{"formula": "trigonal TlPbRbBr6", "sg": "P312", "case": "biaxially strained by -0.75% in the (11-20) plane", "xc": "GGA-PBEsol", "remark": "without LO-TO splitting", "highest optical phonon frequency at Γ [cm-1]": 146}
{"formula": "tetragonal WMoSe6", "sg": "P4/n", "xc": "r²SCAN", "average volume per atom [A^3/atom]": 29.9}
{"formula": "rhombohedral Zn4CdS5", "sg": "R3m", "xc": "GGA-PBEsol", "bulk elastic modulus [GPa]": 74}
{"formula": "tetragonal La2CaGeO", "sg": "P4/mmm", "xc": "vdW-DF3-opt2", "DOS within ~0.2 eV of E_F [states/eV per atom]": 0.815}
{"formula": "orthorhombic Cs2P2S5O", "sg": "Imm2", "xc": "r²SCAN", "remark": "doubtful", "hole conductivity effective mass (directional harmonic mean) [mₑ]": 1.712}
{"formula": "rock-salt TiN", "sg": "Fm-3m", "case": "+2% biaxial strain in the (111) plane, other dimensions held", "xc": "GGA-PBEsol", "lowest zone-centre optic mode frequency (negative when imaginary) [cm-1]": 487.5}
{"formula": "hexagonal AcCsS2", "sg": "P63/mmc", "xc": "r²SCAN", "static k value": 11.0}
{"formula": "chalcopyrite SnCdSb2", "case": "biaxially strained by -1.2% in the (100) plane", "xc": "r²SCAN", "lowest zone-centre optic mode frequency (negative when imaginary) [cm-1]": 33.24}
{"formula": "La3Fe6Si2Ge", "sg": "C2/m", "xc": "r²SCAN", "average volume per atom [A^3/atom]": 19.1}
{"formula": "FrLuO2", "sg": "P63/mmc", "xc": "HSE03+SOC", "average volume per atom [A^3/atom]": 18.4}
{"formula": "monoclinic Ba5N2S2", "sg": "C2/m", "xc": "HSE06", "electron effective mass [mₑ]": 0.37}
{"formula": "rhombohedral BaCN2", "sg": "R-3m", "case": "biaxially strained by -0.5% in the (0001) plane", "xc": "LC-ωPBE", "calculated E_g (direct) [eV]": 10.35}